First-principles data

According to WC, low cristobalite (silica) has an energy relative to the C2 structure of -47.21 meV/atom.